Computed values

Q: What does r2SCAN shifted to the HSE06 gap give for Zr2WO4(PO4)2 (Pbcn)?
A: The n_∞ is 1.74, the high-frequency dielectric constant ε_∞ is 3.01, the refractive index at 589 nm is 1.76, the long-wavelength Δn is 0.005, the optical anisotropy Δn (589 nm) is 0.006 and the constringence is 37.

Q: What does DFT (r2SCAN) give for orthorhombic Ag3Au2Zn2 (Immm, #71)?
A: The unscreened free-electron (Drude) plasma energy is 7.70 eV, the lowest of the three principal unscreened plasma energies is 7.33 eV, the localized surface plasmon resonance quality factor −ε_1/ε_2 at 633 nm is 1.7, the solar energy absorption of an opaque layer is 19 %, the visible transmittance T_vis at a film thickness of 10 nm is 36 % and the width of the photon-energy range with hyperbolic dispersion is 0.00 eV.

Task: estimate the DFT (r2SCAN) result for orthorhombic Ba2Pt2Cu (Immm, #71).
Answer: imaginary part of the interband dielectric function at 3 eV 11 and imaginary part of the interband dielectric function at 5 eV 5.7

Task: estimate the r2SCAN+rVV10 result for triclinic C13H9BCl3N (P-1, #2).
Answer: ΔE(VB1–VB2) 0.00 eV